First-principles data

Formula, Space group, Case, lab value, Theory, Calculated band gap [eV]
Ti3SSe5, -, sheet, -, PBE, 0.00
SrTiO3, P4mm, -, "SrTiO3 (perovskite, Pm-3m): band gap 3.3 eV", AM05, 1.87
ordered Hf0.5Zr0.5O2, P21, +1.2% biaxial strain in the (010) plane, -, PBE0@PBE, 6.43
Tl6TeO6, R-3, +2.25% uniaxial strain along [1-100], -, HSE06@PBE, 2.31
rock-salt CsCl, Fm-3m, -, "CsCl (CsCl type, Pm-3m): band gap 8.3 eV (mostly low-temperature values)", LAK, 5.27
Mg3CdZn2O6, P3m1, at 7.5 GPa, -, HSE06@PBE, 3.46
ordered Ge1.5Si1.5N4, P-6, +3.6% biaxial strain in the (0001) plane, -, LDA, 2.03
Ca2SrP2O8, R-3m, +2.4% uniaxial strain along [0001], -, r2SCAN+rVV10, 6.09
NaI, Cmmm, -, NaI (Fm-3m): band gap 5.8 eV, PBEsol+D3(BJ), 2.31
ordered AlP0.5As0.5, Cm, -, -, PBE+D3(BJ), 1.46
GaSn3, Fm-3m, at 1.5 GPa, -, PBEsol, 0.00
Ag4SbAs, P4mm, -3% uniaxial strain along [100], -, r2SCAN, 0.00